First-principles data

compound & case & method & remark & result \\
\hline
fluorinated monoclinic HfO2(-111), with 18.3 F per nm² & one impact of a neutral 25 eV Ar atom, incident at 75° from the normal, on a line that passes 0.66 Å from F 1.8 Å above the top and 1.29 Å from F 1.0 Å above the top, slab at 0 K & r²SCAN+rVV10 on r²SCAN geometries & not checked against measurements; one trajectory, not a mean; too near zero to tell its sign & net energy change of the relaxed slab plus any departed species at rest, relative to the pristine slab and the free projectile 0.40 eV \\
Si(100)-(2×1):Br with one Br per dimer Si atom & one impact of a neutral 50 eV Ar atom, incident at 30° from the normal, on a line that passes 1.79 Å from Br 2.1 Å above the top and 1.40 Å from Si at the top, slab at 0 K & r2SCAN & not checked against measurements; one trajectory, not a mean & net energy change of the relaxed slab plus any departed species at rest, relative to the pristine slab and the free projectile 3.51 eV \\
Si0.5Ge0.5(100)-(2×1), with one Cl on each dimer atom & one impact of a neutral 25 eV Ar atom, incident along the normal, aimed at a point 0.1 Å from the highest Si atom, on a line that passes 0.64 Å from Cl 1.9 Å above the top and 0.10 Å from Si at the top, slab at 0 K & r²SCAN+rVV10 on r²SCAN geometries & not checked against measurements; a longer run might end differently; one trajectory, not a mean & net energy change of the relaxed slab plus any departed species at rest, relative to the pristine slab and the free projectile 5.03 eV \\
reconstructed bare β-Si3N4(0001) & one impact of a neutral 25 eV O atom, perpendicular impact, aimed 1.78 Å laterally from a N atom lying 0.8 Å beneath the top and 0.46 Å from a Si atom 1.9 Å beneath the top, 0 K slab & r²SCAN+rVV10 on r²SCAN geometries & not checked against measurements; one trajectory, not a mean & net energy change after the O impact: relaxed slab with the O plus whatever left it at rest, minus pristine slab plus free O -4.41 eV \\